According to r2SCAN+rVV10, LaAuTeS (Pbcm, No. 57) has a field gradient Vzz (Au) of 31.8 ×10²¹ V/m² and a field gradient's asymmetry (Au) of 0.32.
At the r2SCAN + SOC level, ScCo2Ni4 (I4/mmm, No. 139) shows a magnetic anisotropy constant of -0.67 MJ/m³ and a magnetic anisotropy energy of -0.059 meV per magnetic atom.